Computed values

With MACE-MPA-0 (machine-learned potential), we obtain for orthorhombic LaZnAl in Ima2 an energy of formation of -0.42 eV per atom.
Calculations on vanadium aluminum carbide MAX phase in P63/mmc (uniaxial [11-20] strain of -1%) with HSE06 yield a volume of 11.5 Å³ per atom.
Calculations on trigonal Pt2CuB in P-3m1 (keeping the Pt2AgB lattice) with HSE12s (remark: doubtful: it relaxed to a cell whose proportions differ from the given one's by over 8%) yield a calculated band gap of 0.00 eV.
Calculations on monoclinic NiAlF6 in C2/m with LDA (remark: doubtful: it includes the strain energy of another functional's geometry) yield an energy of formation of -2.67 eV per atom.
Calculations on tetragonal Zr4CN in I-4m2 with PBEsol yield a bulk modulus of 159 GPa.
Calculations on tetragonal Sr2AuAg in P4/mmm with r2SCAN yield an energy of formation of -0.51 eV per atom.
With PBEsol, we obtain for BaSr2MgTe4 in Cmmm a hole mass (harmonic mean over directions) of 0.323 m_e, a shear modulus (Hill average) of 20.22 GPa, a Young's modulus (Hill average) of 51.39 GPa, a Poisson's ratio (Hill average) of 0.271 and a longitudinal speed of sound in a polycrystal of 3.566 km/s.
With PBEsol, we obtain for Rb2YScSeS3 in Pm a hole mass (harmonic mean over directions) of 0.476 m_e, a shear modulus (Hill average) of 28.81 GPa, a Young's modulus (Hill average) of 71.65 GPa, a highest zone-centre vibration of the computed cell of 286.2 cm⁻¹, an energy of mixing from Rb2YScSe4 and Rb2YScS4 in the P2/m structure of 1.386 meV/atom and a Poisson's ratio (Hill average) of 0.244.
With HSE12, we obtain for hexagonal SrAg2Al3 in P6/mmm a calculated band gap of 0.00 eV.
With r²SCAN+rVV10, we obtain for Ca2Pb3O8 in C2/m (at 15 GPa) a volume of 13.5 Å³ per atom.
Calculations on tetragonal HfSc3Ti4P4 in I4mm with MACE-MPA-0 (machine-learned potential) yield a transverse speed of sound in a polycrystal of 3.877 km/s and an elastic Debye temperature of 506.4 K.
Calculations on hexagonal AuInBi in P63mc with HSE06 yield a volume of 26.7 Å³ per atom.
With TM, we obtain for monoclinic HfW2MoSi4 in Pm (remark: doubtful: it includes the strain energy of another functional's geometry) an energy of formation of -0.41 eV per atom.
With r2SCAN, we obtain for orthorhombic Ag2SnSSe2 in Cmc21 (remark: doubtful: the gap is so narrow that the bands may be inverted) a mean electron mass of 0.07 electron masses.
With PBEsol, we obtain for tetragonal CuIn3P2Se2 in P-4m2 (remark: without LO-TO splitting) a top optical phonon of 322 cm⁻¹.
Calculations on tetragonal YMn2GeSi in I4mm with rMS-RPBEl yield a volume of 16.2 Å³ per atom.